1. Na3Sc3Ga2N6 [P-6, #174]: PBEsol (remark: doubtful: it includes the strain energy of another functional's geometry) ΔHf -0.8 eV atom⁻¹
2. C8H6IN [P-1]: r²SCAN+D3(BJ) ΔHf 0.0 eV atom⁻¹
3. MnGe2 [I4/mcm, #140]: LDA (remark: doubtful) ΔHf -0.1 eV atom⁻¹
4. MoNi2Zn [P4/mmm, #123]: HSE06 (remark: doubtful: it includes the strain energy of another functional's geometry) ΔHf -0.1 eV atom⁻¹
5. Hf3Rh [Pm-3n, #223]: LDA ΔHf -0.3 eV atom⁻¹
6. Ir2HgGa [Pm-3m, #221]: PBEsol ΔHf 0.1 eV atom⁻¹
7. Mo4Ag3 [Fmmm, #69]: r²SCAN+SOC (remark: doubtful: it includes the strain energy of another functional's geometry) ΔHf 0.5 eV atom⁻¹
8. MgZrRuRh [P-43m, #215]: rev-vdW-DF2 (remark: doubtful: it includes the strain energy of another functional's geometry) ΔHf -0.5 eV atom⁻¹
9. BaGdS2 [R-3m, #166]: PET-OMat-S (machine-learned potential) ΔHf -2.0 eV atom⁻¹
10. MgV5O12 [C2]: HSE06 (remark: doubtful: it includes the strain energy of another functional's geometry) ΔHf -2.5 eV atom⁻¹
11. In2B2Sb3As [P3m1]: OFR2 (remark: doubtful: it includes the strain energy of another functional's geometry) ΔHf 0.3 eV atom⁻¹
12. Cs3PSeS2 [Cc]: vdW-DF3-opt1 (remark: doubtful: it includes the strain energy of another functional's geometry) ΔHf -1.1 eV atom⁻¹
13. LuAl2 [P6/mmm, #191]: r2SCAN ΔHf -0.5 eV atom⁻¹
14. PtAg2CuIn2 [P3m1, #156]: HSE06 (remark: doubtful: it includes the strain energy of another functional's geometry) ΔHf -0.2 eV atom⁻¹
15. Pb2SnHgTe4 [P2/m, #10]: PBEsol ΔHf -0.2 eV atom⁻¹
16. ScWNi [Imma]: PBEsol ΔHf -0.1 eV atom⁻¹